Simulation summary

OFR2 gives iron nickel cobalt germanide (FeNiCo$_{2}$Ge$_{8}$) (Immm) a computed E$_{g}$ of 0.00 eV. DFT (r2SCAN) gives intermetallic ZrZnIn (P6$_{3}$/mmc) a theoretical density of 7.757 g/cm³, a mean nearest-neighbour (NN) spacing of 2.819 Å, a lattice parameter a of 4.768 Å, a lattice constant c of 5.903 Å and an avg. NN distance at the Zn site (11 neighbors) of 2.991 Å. hybrid DFT (HSE06) gives Pb6SSe5 (C2/m) (+1% biaxial strain in the (100) plane) a wavenumber of the lowest-lying optical phonon at the Brillouin zone centre (negative if imaginary) of -27.24 1/cm. r2SCAN+SOC gives magnesium lead sulfide (Mg$_{2}$PbS$_{3}$) (P-3m1) a V/N of 20.5 Å^3/atom. DFT-PBEsol gives BaAl2Sn2 (I4/mmm) a ρ$_{0λ}$ along c of 19.37 10⁻¹⁶ Ω m². PBEsol+DMFT predicts that scandium titanium aluminum nitride (Sc$_{2}$TiAlN) (P4/mmm) has a largest long-lived d-shell local moment in the paramagnetic state of 0.242 μB, a maximum equal-time d-shell moment of 1.602 μB and a quasiparticle mass renormalisation of 1.161. DFT (r2SCAN) gives intermetallic Zr$_{2}$AuGa (I4/mmm) (remark: doubtful) a ħω_p (directional average) of 5.081 eV and an in-plane Drude plasma frequency of 5.505 eV. r2SCAN+rVV10 gives OsNi5 (Cmmm) a V/N of 10.9 Å^3/atom. hybrid DFT (HSE06) predicts that yttrium dicarbide (YC$_{2}$) (P6/mmm) has a density of states within about 0.2 eV of the Fermi energy of 0.306 states/eV per atom and a mean Fermi speed of 7.915 10⁵ m/s. DFT (LDA) gives Pb2CdSnTe4 (P4mm) (-2.4% biaxial strain in the (110) plane, other dimensions held) a computed E$_{g}$ of 0.00 eV. PET-OMat-S+D3(BJ) (machine-learned potential) gives Ag$_{2}$MgS$_{4}$Si (I-42m) a V/N of 21.2 Å^3/atom. SevenNet-l3i5 (machine-learned potential) predicts that Rb2MnGeS4 (I-42m) has a Voigt–Reuss–Hill shear modulus of 9.02 GPa, a VRH-averaged elastic modulus E of 23.50 GPa, a frequency of the highest optical mode at Γ in the computed cell of 365.3 1/cm, an isotropic Poisson ratio (VRH) of 0.303, a longitudinal wave velocity of the polycrystalline aggregate of 3.121 km/s and a transverse wave speed c$_{T}$ in a polycrystalline solid of 1.659 km/s.